Simulation summary

With optB88-vdW//rev-vdW-DF2, we obtain for SiHCl₃ on (131)-oriented C54 TiSi₂ with a mixed Si/Ti terminating layer (crystal axes chosen so that a < b < c) (remark: the same calculation in rev-vdW-DF2 missed its lab check on binding energies) a G_ads (harmonic), 10 Pa, 200 °C of 0.20 eV, a G_ads (harmonic), 10 Pa, 300 °C of 0.44 eV and a G_ads (harmonic), 10 Pa, 400 °C of 0.68 eV.

Calculations on an isolated neutral Cl–Bi atom pair (lowest electronic state found, relative to the separate atoms) with scalar-relativistic PBE0 (remark: not checked against measurements) yield an E_int at R = 0.3 Å of 8227.9 eV, an E_int at R = 0.35 Å of 5563.7 eV, an E_int at R = 0.4 Å of 3873.5 eV, an E_int at R = 0.45 Å of 2763.5 eV, an E_int at R = 0.5 Å of 2023.2 eV and an E_int at R = 0.6 Å of 1161.8 eV.

With rev-vdW-DF2 on r2SCAN+rVV10 geometries, we obtain for single Co atom on freestanding 1H-WS₂ monolayer with two adjacent S vacancies in the top S layer (remark: the same calculation in r2SCAN+rVV10 missed its lab check) a −ΔE_ads at the most stable site, relative to the free atom of 4.01 eV, a transition-state energy relative to the isolated atom, for passage through the sheet of -0.95 eV, an energy of the most strongly bound site measured from the adatom state on the pristine sheet of -1.51 eV and an energy change from an adatom on the pristine sheet to the transition state for crossing the sheet of 1.56 eV.

With r2SCAN+rVV10, we obtain for tetrakis(dimethylamido)hafnium adsorbed on a full inhibitor layer of butylphosphonic acid (bound by BuPO3H2 → PC4H10O3* + ½ H2; 5.4 per nm²), less one molecule per cell, on clean (111) facet of Cu (1.48 nm² cell) (remark: the reference layer relaxed to a lower form) a shortest distance from the molecule's Hf to an inhibitor's H of 3.19 Å, a height of the precursor's Hf relative to the undisturbed layer's topmost non-H atom of 3.6 Å and a total Bader charge of the adsorbed molecule of 0.02 e.